Calculated properties

Calculations on Mg2Zn4InGa3O12 (Pm) with DFT (PBEsol) yield an average distance d_avg from In to the 5 nearest atoms of 2.053 angstrom and an average distance d_avg from Ga to the 5 nearest atoms of 2.031 angstrom.